Simulation summary

crystal  symmetry  system  method  remark  result
CaMgIn  P4/nmm  (100) surface, 8.9 Å film  DFT (PBEsol)  -  DOS near E_F (about ±0.2 eV) 0.572 states/eV per atom
Cs2CaI3Cl  Immm  -  HSE06 hybrid DFT  doubtful: the cell and its end members may not have kept one structure  alloy formation enthalpy from the I4/mmm parent compounds Cs2CaI4 and Cs2CaCl4 -14.49 meV atom⁻¹
WTiZrSi2  No. 65  -  AM05  -  average volume per atom 16 Å³/atom
CdO  P63mc  -  r2SCAN+D3(BJ)  -  calculated highest occupied to lowest unoccupied eigenvalue gap 0.102 eV
GaIr2Sr2Si  No. 99  neutral Ar at an interstitial site (Ar_i), 24 atoms per supercell  r2SCAN meta-GGA  -  maximum displacement of a host atom from its unrelaxed position 0.224 Å
CdPSe2S  No. 12  -  DFT-LDA  -  electron effective mass 0.21 m0
SnTiO3  P-1  Ga substituting for Sn, 1 in 6  PET-OMat-S (machine-learned potential)  -  substitution energy 0.8 eV
Hg3MgS3Se  No. 160  (11-20) slab, d_slab = 10.4 Å  HISS+SOC  -  ionization potential (IP) 6.4 eV
MgSb2F8  C2/m  -  HSE06+D3  -  calculated minimum direct energy gap 6.270 eV; hole effective mass m_h* harmonically averaged over directions 3.025 m0
GaIn7P4As4  No. 25  -  HSE06 hybrid DFT  -  calculated largest gap near E_F 0.907 eV; calculated highest occupied to lowest unoccupied eigenvalue gap 0.907 eV
CaYIn6  P4/mmm  -  vdW-DF-cx  -  DOS near E_F (about ±0.4 eV) 0.475 states/eV per atom
Al3ZnCo2  No. 123  (1 0 1) slab, d_slab = 8.2 Å  HSE06 hybrid DFT  -  calculated bandgap 0.0 eV
Mg14YSc  P4/mmm  -  HSE06 hybrid DFT  -  DOS near E_F (about ±0.4 eV) 0.427 states/eV per atom
Sr2Au3Ga6  P31m  neutral Sr vacancy, 33-atom cell  r2SCAN+SOC  -  DOS near E_F (about ±0.4 eV) 0.391 states/eV per atom
SnTlCl3  No. 161  substitutional Bi impurity at the Sn site (Bi_Sn), site fraction 1/6  r2SCAN meta-GGA  -  maximum atom-resolved spin moment 0.335 μB
SrPt6Ga4  P-6m2  -  vdW-DF-cx  -  DOS near E_F (about ±0.4 eV) 0.363 states/eV per atom